Simulation summary

Q: What does PBEsol on r²SCAN geometries give for a Ge dopant on a C site in tungsten semicarbide in #162 (the lowest of the inequivalent sites) (remark: not checked against measurements)?
A: The solution energy (against bulk Ge and diamond) is 4.75 eV.

Q: What does PBEsol give for the band of the symmetric Mo-O stretch of O bonded to Mo (one mode per cell) at the reacting site after the step O-H* + MoO2Cl2 → O-MoO2Cl* + HCl on 4H-SiC(0001) passivated with one OH group per surface silicon (1.0 nm² cell) (remark: an idealized termination; the product may have lower forms)?
A: The harmonic wavenumber is 1009 cm-1.

Q: What does HSE06 on r²SCAN geometries give for an In atom (bonded to 5 O; 2.61 Å from the defect) at interstitial H (charge -1; as a hydroxyl; nearest metals Ga at 2.5 Å, Ga at 2.6 Å, In at 2.6 Å, Ga at 2.8 Å and In at 2.8 Å) in a-InGaO (In:Ga = 1:2) (remark: such values missed their lab check, which had only other elements; a learned potential made the glass; metals trap two of the electrons, and in HSE06 such forms are almost never as stable as charge +1; includes a lasting rearrangement of the glass)?
A: The quadrupole coupling C_Q of ¹¹⁵In is 193 MHz.

Task: estimate the r²SCAN-D4//ωB97X-D3(BJ) result for the gas-phase dissociative ionization e⁻ + TeMe(NHtBu) → Te(NHtBu)⁺ + CH3 + 2 e⁻ (remark: not checked against measurements; a ground state's spin is unsure).
Answer: thermochemical threshold energy at 0 K 9.33 eV

Task: estimate the PBE0-D3(BJ) on r²SCAN+rVV10 geometries result for the reaction Te-O + NH3 → Te-NH2 + H-O of one molecule with one Te-O bond in amorphous TeO2 (mean over 3 typical bonds) (remark: barely checked against measurements; a learned potential made the glass; probably about 0.2 eV too low, to judge by coupled cluster on molecules; many such bonds gave no path; at some sites the attacked bond doesn't fully break; at some sites a higher saddle may lie on the way; at some sites it includes the molecule's move from another atom, where it may react more easily).
Answer: activation barrier (from the molecule's lowest state beside the bond) 1.74 eV

Task: estimate the rev-vdW-DF2 result for an adlayer of OH on Al/Ru-terminated RuAl(110) (1.01 nm² cell) (remark: the surface itself rearranges; at best metastable in rev-vdW-DF2; lies above a mixture of thinner and denser layers in rev-vdW-DF2).
Answer: work function (11.8 per nm²) 3.66 eV and mean Bader charge per adsorbate (11.8 per nm²) -0.76 e

Task: estimate the binary-encounter-Bethe (BEB) theory on G0W0 levels//ωB97X-D3(BJ) result for gaseous LuH3 (name: lutetium trihydride) (remark: not checked against measurements).
Answer: electron-impact ionization rate coefficient (Maxwellian electrons, kT = 2 eV) 3.5e-16 m³/s, electron-impact ionization rate coefficient (Maxwellian electrons, kT = 3 eV) 2.5e-15 m³/s, electron-impact ionization rate coefficient (Maxwellian electrons, kT = 5 eV) 1.3e-14 m³/s and electron-impact ionization rate coefficient (Maxwellian electrons, kT = 10 eV) 5.7e-14 m³/s

Task: estimate the HSE06 on r²SCAN geometries result for an O atom (bonded to 3 In; 3.61 Å from the defect) at interstitial H (charge +1; as a hydroxyl; nearest metals Zn at 2.3 Å, Zn at 2.3 Å, In at 2.5 Å, In at 2.6 Å and In at 2.7 Å) in amorphous In-Zn oxide (In:Zn = 5:1) (remark: such values missed their lab check; a learned potential made the glass).
Answer: quadrupole coupling C_Q of ¹⁷O 5.17 MHz

Q: What does transition-state theory on r²SCAN+rVV10 with PBEsol's prefactor give for Mg/Ti(0001) (single adatom, B step, triangular microfacet) (remark: this method missed its lab check on barriers; the prefactor is assumed, and may be tenfold off)?
A: The rate per path of descending the step by exchange (25 °C) is 7800 s⁻¹, the rate per path of descending the step by exchange (100 °C) is 410000 s⁻¹, the rate per path of descending the step by exchange (250 °C) is 3.7e+07 s⁻¹ and the rate per path of descending the step by exchange (400 °C) is 4.5e+08 s⁻¹.

Q: What does r2SCAN give for cobalt monoaluminide in #221 (in tension along [110], other stresses relaxed) (remark: run without spin, though a magnetic state lies lower at the highest stress)?
A: The true tensile stress (at 1% tensile strain) is 3.50 GPa, the true tensile stress (at 2.5% tensile strain) is 8.50 GPa, the true tensile stress (at 5% tensile strain) is 16.0 GPa, the true tensile stress (at 7.5% tensile strain) is 22.4 GPa and the true tensile stress (at 10% tensile strain) is 27.7 GPa.

Q: What does RPBE give for titanium diboride in #191 (AlB2-type structure, in tension along [2-1-10], other stresses relaxed) (remark: past the first instability in r2SCAN)?
A: The true tensile stress (at 20% tensile strain) is 66.8 GPa, the true tensile stress (at 22.5% tensile strain) is 68.7 GPa, the true tensile stress (at 25% tensile strain) is 69.6 GPa, the true tensile stress (at 27.5% tensile strain) is 69.5 GPa, the true tensile stress (at 30% tensile strain) is 68.6 GPa and the true tensile stress (at 32.5% tensile strain) is 67.0 GPa.

Q: What does r²SCAN+rVV10 give for antipolar orthorhombic (Pbca) HfO₂ doped with 6.25 cat.% Er, charge-compensated by oxygen vacancies on 1.56% of the O sites (clamped to the polar phase's (001) plane at 0% biaxial strain, in its own lowest orientation, one quasi-random Hf30Er2O63 cell)?
A: The volume per cation site is 33.37 Å³ and the mean in-plane stress (positive if tensile) is 1.0 GPa.

Task: estimate the LDA on PBEsol geometries result for Ru₃₅Zr₆₅ as a non-crystalline solid (melt-quenched) (remark: not fully relaxed; a learned potential made the glass).
Answer: density of states at the Fermi level 0.95 states/(eV atom)

Q: What does r2SCAN give for a Ga atom (bonded to 5 O; to 4 O without the defect; 3.48 Å from the defect) at interstitial H (charge -1; as H on metal; nearest metals Zn at 1.6 Å, In at 1.9 Å, Zn at 2.5 Å, Ga at 3.5 Å and Ga at 3.5 Å) in glassy InGaZnO₄ (remark: such values missed their lab check; a learned potential made the glass; usually not the lowest form at this charge)?
A: The quadrupole coupling C_Q of ⁷¹Ga is -12.7 MHz and the field-gradient asymmetry η is 0.83.

Q: What does r2SCAN give for an extra P atom in amorphous Ti42Si8N50 (relaxed from the largest voids, mean over sites) (remark: not checked against measurements; a learned potential made the glass; the glass settled further at some sites)?
A: The solution energy (against bulk P) is -0.35 eV.

Task: estimate the PBEsol on r²SCAN geometries result for migration of the W interstitial in Ti₂AlC in #194 (remark: not checked against measurements; a lower, disordered structure isn't counted).
Answer: energy of the true interstitial above the lowest form, where it takes a host atom's site 0.16 eV